Calculated properties

formula & symmetry & theory & result \\
\hline
SrPtF5 & C2/c & DFT (r2SCAN) & Pt 5d electron count per atom (filled states) 7.8; band center ε_5d − EF of occupied Pt states -3.65 eV; F 2p electron count per atom (filled states) 5.6; band center ε_2p − EF of occupied F states -5.69 eV \\
Ca2Co12As7 & P-6 & DFT (r2SCAN) & Co 3d electron count per atom (filled states) 7.9; band center ε_3d − EF of occupied Co states -1.96 eV; As 4s electron count per atom (filled states) 1.6; band center ε_4s − EF of occupied As states -12.48 eV; As 4p electron count per atom (filled states) 3.9; band center ε_4p − EF of occupied As states -4.88 eV \\
BaCa2Ti2H14 & I4/mmm & DFT (r2SCAN) & Ba 5p electron count per atom (filled states) 6.0; mean energy of the filled barium 5p states measured from the valence band edge -11.90 eV; Ti 3d electron count per atom (filled states) 3.0; mean energy of the filled titanium 3d states measured from the valence band edge -1.90 eV; H 1s electron count per atom (filled states) 1.4; mean energy of the filled hydrogen 1s states measured from the valence band edge -2.69 eV \\
SrCu2SiP & I4mm & DFT (r2SCAN) & Cu 3d electron count per atom (filled states) 9.7; band center ε_3d − EF of occupied Cu states -3.44 eV; Si 3p electron count per atom (filled states) 3.5; band center ε_3p − EF of occupied Si states -3.24 eV; P 3p electron count per atom (filled states) 4.3; band center ε_3p − EF of occupied P states -3.85 eV \\
CsCl-type SmCd & Pm-3m & DFT (r2SCAN) & Sm 5d electron count per atom (filled states) 2.6; band center ε_5d − EF of occupied Sm states -1.44 eV; Cd 4d electron count per atom (filled states) 9.9; band center ε_4d − EF of occupied Cd states -8.91 eV \\
C6H6N4S4 & C2/c & r2SCAN+rVV10 & C 2p electron count per atom (filled states) 2.6; mean energy of the filled carbon 2p states measured from the valence band edge -4.59 eV; H 1s electron count per atom (filled states) 0.6; mean energy of the filled hydrogen 1s states measured from the valence band edge -4.36 eV; N 2p electron count per atom (filled states) 3.3; mean energy of the filled nitrogen 2p states measured from the valence band edge -3.41 eV \\
RbVBP2O8(OH) & P21/c & r2SCAN+U & Rb 4p electron count per atom (filled states) 6.0; mean energy of the filled rubidium 4p states measured from the valence band edge -10.02 eV; V 3d electron count per atom (filled states) 3.0; mean energy of the filled vanadium 3d states measured from the valence band edge -2.27 eV; H 1s electron count per atom (filled states) 0.3; mean energy of the filled hydrogen 1s states measured from the valence band edge -8.60 eV \\
PbCd2O4 & Pbam & DFT (r2SCAN) & O 2p electron count per atom (filled states) 5.1; mean energy of the filled oxygen 2p states measured from the valence band edge -1.97 eV \\
TlAc2CoO6 & P4mm & r2SCAN+U & Ac 6d electron count per atom (filled states) 1.1; mean energy of the filled actinium 6d states measured from the valence band edge -2.84 eV; Ac 5f electron count per atom (filled states) 0.4; mean energy of the filled actinium 5f states measured from the valence band edge -2.65 eV; O 2p electron count per atom (filled states) 4.8; mean energy of the filled oxygen 2p states measured from the valence band edge -2.29 eV \\
Ni6GaAl2 & P-3m1 & DFT (r2SCAN) & Al 3p electron count per atom (filled states) 2.5; band center ε_3p − EF of occupied Al states -4.32 eV \\
TiNbVSn & F-43m & DFT (r2SCAN) & Sn 5s electron count per atom (filled states) 1.3; band center ε_5s − EF of occupied Sn states -8.73 eV; Sn 5p electron count per atom (filled states) 3.1; band center ε_5p − EF of occupied Sn states -3.61 eV \\
K2SO3 & P-3m1 & DFT (r2SCAN) & K 3p electron count per atom (filled states) 6.0; mean energy of the filled potassium 3p states measured from the valence band edge -12.42 eV; S 3p electron count per atom (filled states) 2.1; mean energy of the filled sulfur 3p states measured from the valence band edge -5.05 eV; O 2p electron count per atom (filled states) 4.9; mean energy of the filled oxygen 2p states measured from the valence band edge -3.02 eV \\
Bi2Ti3(PO4)6 & R3 & DFT (r2SCAN) & Bi 6s electron count per atom (filled states) 1.8; mean energy of the filled bismuth 6s states measured from the valence band edge -8.19 eV; Bi 6p electron count per atom (filled states) 1.2; mean energy of the filled bismuth 6p states measured from the valence band edge -4.09 eV; Ti 3d electron count per atom (filled states) 1.9; mean energy of the filled titanium 3d states measured from the valence band edge -3.93 eV \\
C17H13FO2 & P-1 & r2SCAN+rVV10 & F 2p electron count per atom (filled states) 5.3; mean energy of the filled fluorine 2p states measured from the valence band edge -6.58 eV \\
antiperovskite Sr3GeO & Pnma & r2SCAN+rVV10 & Ge 4s electron count per atom (filled states) 1.7; mean energy of the filled germanium 4s states measured from the valence band edge -7.33 eV; Ge 4p electron count per atom (filled states) 4.4; mean energy of the filled germanium 4p states measured from the valence band edge -1.11 eV; O 2p electron count per atom (filled states) 5.4; mean energy of the filled oxygen 2p states measured from the valence band edge -4.18 eV \\
Ca2SnO4 & Imma & DFT (r2SCAN) & Sn 5s electron count per atom (filled states) 0.7; mean energy of the filled tin 5s states measured from the valence band edge -5.74 eV; Sn 5p electron count per atom (filled states) 0.9; mean energy of the filled tin 5p states measured from the valence band edge -3.24 eV; O 2p electron count per atom (filled states) 5.2; mean energy of the filled oxygen 2p states measured from the valence band edge -1.57 eV \\